Simulation summary

Calculations on triclinic Cu11Nb6O26 (P-1, no. 2) (temperature: 300) with Boltzmann equation in PET-OMat, on a structure that the potential relaxed and DFT didn't (remark: without scattering by spins) yield a lattice thermal conductivity along the b axis at 300 K from the Boltzmann transport equation with a machine-learning potential of 1.20 W/mK and a lattice contribution to the c-axis thermal conductivity at 300 K from Boltzmann transport theory with a machine learning potential (MLP) of 2.09 W/mK. With Boltzmann equation in PET-MAD, on a structure that the potential relaxed and DFT didn't, we obtain for monoclinic Cu2GaS3 (Cc, no. 9) (temperature: 300) (remark: without scattering by electrons; metallic, and in good metals electrons carry most of the heat; the lattice part leaves out scattering by electrons, so may be too high) a lattice thermal conductivity along the b axis at 300 K from the Boltzmann transport equation with a machine-learning potential of 12.41 W/mK and a lattice contribution to the c-axis thermal conductivity at 300 K from Boltzmann transport theory with a machine learning potential (MLP) of 15.49 W/mK. With Boltzmann equation in PET-OMat, on a structure that the potential relaxed and DFT didn't, we obtain for MnBO3 (C2/c) (temperature: 300) (remark: without scattering by spins) a lattice thermal conductivity along the b axis at 300 K from the Boltzmann transport equation with a machine-learning potential of 16.12 W/mK and a lattice contribution to the c-axis thermal conductivity at 300 K from Boltzmann transport theory with a machine learning potential (MLP) of 7.26 W/mK. With Boltzmann equation in PET-OMAD, on a structure that the potential relaxed and DFT didn't, we obtain for β-AuSe (temperature: 300) (remark: without scattering by electrons) a lattice thermal conductivity along the b axis at 300 K from the Boltzmann transport equation with a machine-learning potential of 7.06 W/mK and a lattice contribution to the c-axis thermal conductivity at 300 K from Boltzmann transport theory with a machine learning potential (MLP) of 3.94 W/mK. With Boltzmann equation in PET-OMat, on a structure that the potential relaxed and DFT didn't, we obtain for TiV2O4 (Fd-3m) (temperature: 300) (remark: without scattering by spins) a lattice thermal conductivity along the b axis at 300 K from the Boltzmann transport equation with a machine-learning potential of 26.57 W/mK and a lattice contribution to the c-axis thermal conductivity at 300 K from Boltzmann transport theory with a machine learning potential (MLP) of 26.57 W/mK. With Boltzmann equation in PET-OMat, on a structure that the potential relaxed and DFT didn't, we obtain for triclinic CoO9S3Sr2 (P-1, no. 2) (temperature: 300) (remark: without scattering by spins) a lattice thermal conductivity along the b axis at 300 K from the Boltzmann transport equation with a machine-learning potential of 0.71 W/mK and a lattice contribution to the c-axis thermal conductivity at 300 K from Boltzmann transport theory with a machine learning potential (MLP) of 1.04 W/mK. Calculations on tetragonal Ag2CdGeTe4 (I-42m, no. 121) (temperature: 300) with Boltzmann equation in PET-MAD, on a structure that the potential relaxed and DFT didn't (remark: without scattering by electrons) yield a lattice thermal conductivity along the b axis at 300 K from the Boltzmann transport equation with a machine-learning potential of 1.33 W/mK and a lattice contribution to the c-axis thermal conductivity at 300 K from Boltzmann transport theory with a machine learning potential (MLP) of 1.27 W/mK. Calculations on tetragonal Te4Zr (P4/mcc, no. 124) (temperature: 300, grain: 50) with Boltzmann equation in PET-MAD, on a structure that the potential relaxed and DFT didn't (remark: without scattering by electrons; metallic, and in good metals electrons carry most of the heat; the lattice part leaves out scattering by electrons, so may be too high) yield a lattice thermal conductivity along the b axis at 300 K from the Boltzmann transport equation with a machine-learning potential of 3.46 W/mK, a lattice contribution to the c-axis thermal conductivity at 300 K from Boltzmann transport theory with a machine learning potential (MLP) of 5.84 W/mK and a mean phonon thermal conductivity κph at 300 K and 50 nm grain size from the Boltzmann transport equation with a machine-learned interatomic potential of 1.92 W/mK. With Boltzmann equation in PET-MAD, on a structure that the potential relaxed and DFT didn't, we obtain for triclinic BaNb4O10 (P1, no. 1) (temperature: 300) (remark: without scattering by electrons) a lattice thermal conductivity along the b axis at 300 K from the Boltzmann transport equation with a machine-learning potential of 5.95 W/mK and a lattice contribution to the c-axis thermal conductivity at 300 K from Boltzmann transport theory with a machine learning potential (MLP) of 2.17 W/mK. With Boltzmann equation in PET-MAD, on a structure that the potential relaxed and DFT didn't, we obtain for Ba3Ta2O7 (I4/mmm) (temperature: 300) (remark: without scattering by electrons; metallic, and in good metals electrons carry most of the heat; the lattice part leaves out scattering by electrons, so may be too high) a lattice thermal conductivity along the b axis at 300 K from the Boltzmann transport equation with a machine-learning potential of 8.24 W/mK and a lattice contribution to the c-axis thermal conductivity at 300 K from Boltzmann transport theory with a machine learning potential (MLP) of 4.12 W/mK. Calculations on monoclinic BCa2N (P21/c, no. 14) (temperature: 300) with Boltzmann equation in PET-MAD, on a structure that the potential relaxed and DFT didn't (remark: without scattering by electrons; metallic, and in good metals electrons carry most of the heat; the lattice part leaves out scattering by electrons, so may be too high) yield a lattice thermal conductivity along the b axis at 300 K from the Boltzmann transport equation with a machine-learning potential of 4.79 W/mK and a lattice contribution to the c-axis thermal conductivity at 300 K from Boltzmann transport theory with a machine learning potential (MLP) of 10.07 W/mK. With Boltzmann equation in PET-OMat, on a structure that the potential relaxed and DFT didn't, we obtain for trigonal BaF6Ni2 (P-31m, no. 162) (temperature: 300, grain: 50) (remark: without scattering by spins) a lattice thermal conductivity along the b axis at 300 K from the Boltzmann transport equation with a machine-learning potential of 2.90 W/mK, a lattice contribution to the c-axis thermal conductivity at 300 K from Boltzmann transport theory with a machine learning potential (MLP) of 2.43 W/mK and a mean phonon thermal conductivity κph at 300 K and 50 nm grain size from the Boltzmann transport equation with a machine-learned interatomic potential of 2.01 W/mK. Calculations on FeTi2O5 (Cmcm) (temperature: 300) with Boltzmann equation in PET-OMat, on a structure that the potential relaxed and DFT didn't (remark: without scattering by spins) yield a lattice thermal conductivity along the b axis at 300 K from the Boltzmann transport equation with a machine-learning potential of 4.37 W/mK and a lattice contribution to the c-axis thermal conductivity at 300 K from Boltzmann transport theory with a machine learning potential (MLP) of 4.46 W/mK. Calculations on tetragonal Cr8MgMn3O16 (P-4m2, no. 115) (temperature: 300) with Boltzmann equation in PET-OMat, on a structure that the potential relaxed and DFT didn't (remark: without scattering by spins) yield a lattice thermal conductivity along the b axis at 300 K from the Boltzmann transport equation with a machine-learning potential of 31.51 W/mK and a lattice contribution to the c-axis thermal conductivity at 300 K from Boltzmann transport theory with a machine learning potential (MLP) of 30.24 W/mK. Calculations on rhombohedral AsCuGeTe (R3m, no. 160) (temperature: 300) with Boltzmann equation in PET-MAD, on a structure that the potential relaxed and DFT didn't (remark: without scattering by electrons; metallic, and in good metals electrons carry most of the heat; the lattice part leaves out scattering by electrons, so may be too high) yield a lattice thermal conductivity along the b axis at 300 K from the Boltzmann transport equation with a machine-learning potential of 13.40 W/mK and a lattice contribution to the c-axis thermal conductivity at 300 K from Boltzmann transport theory with a machine learning potential (MLP) of 11.65 W/mK. With Boltzmann equation in PET-OMat, on a structure that the potential relaxed and DFT didn't, we obtain for triclinic CoO9Se3Sr2 (P-1, no. 2) (temperature: 300) (remark: without scattering by spins) a lattice thermal conductivity along the b axis at 300 K from the Boltzmann transport equation with a machine-learning potential of 0.76 W/mK and a lattice contribution to the c-axis thermal conductivity at 300 K from Boltzmann transport theory with a machine learning potential (MLP) of 1.02 W/mK.